compound  space group  case  functional  remark  result
beta-silver metavanadate  Cm  p-type conduction  r2SCAN+SOC  The holes are so heavy that they may hop rather than move in bands, which the calculation assumes  peak thermoelectric power factor per relaxation time at room temperature 9.1 ×10¹⁰ W/(m K² s); peak thermoelectric power factor per relaxation time at 600 K 11 ×10¹⁰ W/(m K² s); peak thermoelectric power factor per relaxation time at 900 K 12 ×10¹⁰ W/(m K² s)
ordered Hg0.25Cd0.75O  Pmn2_1  300 K  r2SCAN meta-GGA  -  lattice thermal conductivity 1.8 W/m-K; kL (no isotope scattering) 1.8 W/m-K; polycrystalline lattice thermal conductivity (100 nm grain size) 1.7 W/m-K; lattice thermal diffusivity 0.84 mm²/s; volumetric specific heat at constant volume 2.16 MJ/(m³ K); heat-capacity-weighted anharmonic linewidth (% of frequency) 3.4
C2AS  P2_1  -  r2SCAN meta-GGA  signs depend on the cell's orientation  r43 0.42 pm/V; r52 -0.30 pm/V; r12 -0.22 pm/V; r32 -0.21 pm/V; r63 -0.20 pm/V; r41 -0.18 pm/V
Na3As-type sodium antimonide  -  p-type conduction  HSE06+SOC  -  peak thermoelectric power factor per relaxation time at room temperature for a thermopower magnitude of 100 μV/K or more 6.0 ×10¹⁰ W/(m K² s)
CaBiRuO6  P-31c  600 K  r2SCAN meta-GGA  -  frequency ω at which the normalized cumulative κL reaches 50% 54 cm⁻¹; frequency ω at which the normalized cumulative κL reaches 90% 170 cm⁻¹
CoGa2Se4  I-4  -  r2SCAN and PBEsol+U  -  static dielectric constant κ 11.1
Pd2Sc2O7  Fd-3m  -  r2SCAN meta-GGA  without LO-TO splitting  highest Γ-point phonon frequency 724 cm⁻¹
Bi2O3  P63mc  -  r2SCAN+SOC  -  900 K intrinsic carrier concentration 2.5e+15 cm⁻³
silver trifluoride  Pnma  300 K  r2SCAN meta-GGA  -  frequency ω at which the normalized cumulative κL reaches 50% 76 cm⁻¹; frequency ω at which the normalized cumulative κL reaches 90% 447 cm⁻¹
CuMg2(AsO4)2  P-1  300 K  r2SCAN meta-GGA  -  lattice thermal conductivity 11 W/m-K; kL (no isotope scattering) 11 W/m-K; polycrystalline lattice thermal conductivity (100 nm grain size) 7.1 W/m-K; lattice thermal diffusivity 4.5 mm²/s; volumetric specific heat at constant volume 2.48 MJ/(m³ K); heat-capacity-weighted anharmonic linewidth (% of frequency) 1.4
Rb3PdH5  P4/mbm  p-type conduction  HSE06+SOC  -  Seebeck coefficient α for a doping density of 1e+18/cm³ at 900 K 654 μV/K; Seebeck coefficient α for a doping density of 1e+19/cm³ at 900 K 456 μV/K; Seebeck coefficient α for a doping density of 1e+20/cm³ at 900 K 263 μV/K; Seebeck coefficient α for a doping density of 1e+21/cm³ at 900 K 108 μV/K
Ba3MgRhO6  R-3c  -  r2SCAN meta-GGA  -  phonon band center 274 cm⁻¹; Debye temperature from the mean phonon frequency 525 K; largest phonon band gap 13 cm⁻¹; zero-point vibrational energy 50.9 meV per atom; constant-volume specific heat capacity at 298 K 0.364 J g⁻¹ K⁻¹